Computed values

According to r2SCAN with independent particles and HSE06's gap, where absorption reaches 1 per μm, K4ZrSe4 (space group P-43m) (remark: by direct transitions alone, 0.10 eV above the indirect gap) has an absorption onset (α = 1 μm⁻¹) of 3.65 eV.
According to r2SCAN+rVV10 with independent particles and r2SCAN+rVV10's gap, where absorption reaches 1 per μm, Au1 K1 Se2 (space group P4/mbm) (remark: by direct transitions alone, 0.57 eV above the indirect gap) has an absorption onset (α = 1 μm⁻¹) of 1.53 eV.